Simulation summary

According to PBEsol+U, Zn2SnSe3S in No. 8 (remark: doubtful: it includes the strain energy of another functional's geometry) has a formation energy referenced to the I-42m phases of Zn2SnSe4 and Zn2SnS4 of 2.865 meV per atom. At the M06-SX level, Zn2SnSeS3 in No. 8 shows a formation energy referenced to the I-42m phases of Zn2SnSe4 and Zn2SnS4 of 3.056 meV per atom.